{"formula": "ordered V2Te0.5Se0.5", "sg": "Imma, No. 74", "xc": "r2SCAN+rVV10", "density of states within about 0.4 eV of the Fermi level [states/eV per atom]": 0.778, "energy of mixing from V2Se and V2Te in the P4/nmm structure [meV/atom]": -0.394}
{"formula": "W2Ni", "sg": "I4/mcm, No. 140", "xc": "MS-PBEl", "density of states within about 0.4 eV of the Fermi level [states/eV per atom]": 0.894}
{"formula": "TaAl2", "sg": "P4/mmm, No. 123", "xc": "HSE06", "density of states within about 0.4 eV of the Fermi level [states/eV per atom]": 0.444, "highest zone-centre vibration of the computed cell [cm⁻¹]": 357.1}
{"formula": "HfTi3Ge2", "sg": "Fmm2", "xc": "r2SCAN", "density of states within about 0.4 eV of the Fermi level [states/eV per atom]": 0.541, "highest zone-centre vibration of the computed cell [cm⁻¹]": 319.2, "energy of mixing from Hf2Ge and Ti2Ge in the I4/mcm structure [meV/atom]": 22.39}
{"formula": "Ta2Ni4Al3Ga3", "sg": "I4/mmm, No. 139", "xc": "r2SCAN", "density of states within about 0.4 eV of the Fermi level [states/eV per atom]": 0.402}
{"formula": "VF3 (vanadium trifluoride)", "sg": "Pm-3m, No. 221", "xc": "r2SCAN", "remark": "doubtful: the run may have ended in a false, metastable or unconverged electronic or spin state", "density of states within about 0.4 eV of the Fermi level [states/eV per atom]": 0.610}
{"formula": "Nb2Co3Ni3", "sg": "C222, No. 21", "xc": "MS0", "density of states within about 0.4 eV of the Fermi level [states/eV per atom]": 0.544, "spin polarisation near the Fermi level [%]": -24.76, "largest spin moment on one atom [μB]": 1.590}
{"formula": "WCr2O8", "sg": "P-3m1, No. 164", "xc": "r2SCAN", "density of states within about 0.4 eV of the Fermi level [states/eV per atom]": 0.312}
{"formula": "CoGe2", "sg": "Cmce", "case": "+1.5% biaxial strain in the (001) plane, other dimensions held", "xc": "PBEsol", "density of states within about 0.4 eV of the Fermi level [states/eV per atom]": 0.481, "energy relative to the unstrained cell [meV/atom]": 6.513, "mean in-plane stress, positive in tension [GPa]": 4.777}
{"formula": "LaLuNi6Cu4", "sg": "P6/mmm, No. 191", "xc": "N12", "density of states within about 0.4 eV of the Fermi level [states/eV per atom]": 0.716, "energy of mixing from LaNi3Cu2 and LuNi3Cu2 in the P6/mmm structure [meV/atom]": 3.560}
{"formula": "BaInO3", "sg": "Pm-3m, No. 221", "xc": "TPSS", "density of states within about 0.4 eV of the Fermi level [states/eV per atom]": 0.921}
{"formula": "HfSnPt3Se10", "sg": "P3m1, No. 156", "case": "at 1.5 GPa", "xc": "LDA", "density of states within about 0.4 eV of the Fermi level [states/eV per atom]": 0.217}